* Ta3WS8 in Imm2: PBE+D3(BJ) volume 18.1 A^3/atom
* Al3 As1 Ga3 N5 in #8: PBE volume 12.8 A^3/atom